First-principles data

1. double perovskite Ca₃TeO₆: r²SCAN density ρ 4.40 g/cc, formation energy with respect to competing phases -72 meV/atom, cohesive energy of the solid 5.17 eV per atom
2. Li3AlP2 (Ibam): PBE density ρ 1.83 g/cc, formation energy with respect to competing phases -70 meV/atom, cohesive energy of the solid 3.30 eV per atom; vs lab value: Li3AlP2 (orthorhombic): density 1.866 g/cm³ (calculated from X-ray cell)
3. FeIr (Pm-3m): r²SCAN density ρ 15.41 g/cc, cohesive energy of the solid 6.09 eV per atom, N(E_F) 0.24 per eV per atom
4. Cs₃SbO₃ (P2₁3, #198): r²SCAN+rVV10 density ρ 5.04 g/cc, formation energy with respect to competing phases -109 meV/atom, cohesive energy of the solid 3.66 eV per atom
5. SrNi3Zn5 (Cmcm), no spin: r²SCAN+rVV10 density ρ 6.80 g/cc, cohesive energy of the solid 2.92 eV per atom, N(E_F) 0.49 per eV per atom
6. Tl3OI (R-3): r²SCAN+rVV10 density ρ 8.25 g/cc, formation energy with respect to competing phases 167 meV/atom, cohesive energy of the solid 2.81 eV per atom
7. alpha-Cr₂O₃: r²SCAN+U+rVV10 density ρ 5.24 g/cc, formation energy with respect to competing phases -178 meV/atom; vs lab value: density 5.21 g/cm³ (eskolaite, 298 K)
8. Rh₃Nb₅C (P6₃/mcm, #193): r²SCAN density ρ 9.48 g/cc, cohesive energy of the solid 6.67 eV per atom, N(E_F) 1.03 per eV per atom
9. LaAcNiGaO6 (Cm): r²SCAN+U density ρ 8.20 g/cc, formation energy with respect to competing phases 34 meV/atom
10. MoW₃C₄ (P6̄m2, #187): PBE density ρ 13.76 g/cc, formation energy with respect to competing phases 1 meV/atom, cohesive energy of the solid 8.01 eV per atom, N(E_F) 0.18 per eV per atom
11. MnVBaH₆ (Ima2, #46): r²SCAN density ρ 4.25 g/cc, cohesive energy of the solid 3.01 eV per atom
12. BiSb (Pnma, #62): r²SCAN+D4 density ρ 8.23 g/cc, formation energy with respect to competing phases 45 meV/atom; vs lab value: BiSb (R-3m): density 8.392 g/cm³ (284.15 K, specific gravity of Bi-Sb alloy)